Task: estimate the r2SCAN result for PdAu2Sn4 (R-3m) (remark: without LO-TO splitting).
Answer: highest Γ-point phonon frequency 171 cm^-1

Q: What does PBEsol give for tetragonal MgTa2Sn (P4/mmm, No. 123)?
A: The elastic stiffness coefficient c44 is 81.19 GPa, the free-carrier plasma energy averaged over all directions is 4.428 eV, the ω_p (basal plane) is 3.942 eV, the intraband plasma frequency ω_p (E ∥ c) is 5.266 eV, the product of resistivity and electron mean free path, averaged over directions is 17.43 10⁻¹⁶ Ω m² and the ρ_0λ within the basal plane is 20.62 10⁻¹⁶ Ω m².